DFT results

| Formula | Case | Functional | Remark | Result |
|---|---|---|---|---|
| the reaction SiH4* → SiH3* + H* on Ni-terminated δ-Ni2Si(100) (axes b < a < c) precovered with 1.9 (EtCp) per nm² | 1.57 nm² cell | r2SCAN+rVV10//rev-vdW-DF2 | the same calculation in rev-vdW-DF2 missed its lab check on clean surfaces' barriers; it may split as it lands | activation energy from the adsorbed reactant 0.02 eV |
| magnesium-doped wurtzite ZnO (16.7% of cation sites) | film orientation (0001), +1% biaxial strain, single quasi-random Zn40Mg8O48 supercell, mono-domain | r²SCAN | the same calculation in r2SCAN+rVV10 missed its lab check | effective piezoelectric coefficient d33,f of a clamped film along the film normal 7.87 pm/V |
| SiHF3 adsorbed on Si-terminated C49-TiSi2(021) (axes a < c < b) | - | r2SCAN+rVV10//rev-vdW-DF2 | the same calculation in rev-vdW-DF2 missed its lab check on binding energies | harmonic Gibbs free energy of adsorption at 10 Pa and 200 °C 0.87 eV; harmonic Gibbs free energy of adsorption at 10 Pa and 300 °C 1.08 eV; harmonic Gibbs free energy of adsorption at 10 Pa and 400 °C 1.29 eV |
| Ti-alloyed polar Pca2₁ HfO2 with Ti on 6.25% of cation sites | +2% biaxially strained (111) film, disorder represented by a single Hf30Ti2O64 SQS, concerted polarization flip, polar and spacer layers exchanging roles | HSE06 on r2SCAN+rVV10 geometries | not checked against measurements; may be too low, as this method's own top may lie elsewhere | ferroelectric switching energy barrier 11.3 meV per formula unit |